Simulation summary

When HgPb₂SSe₂ (space group I4mm) is calculated with HSE, the D(E) averaged from about 0.2 eV below to about 0.2 eV above E_F is 0.085 states/eV per atom.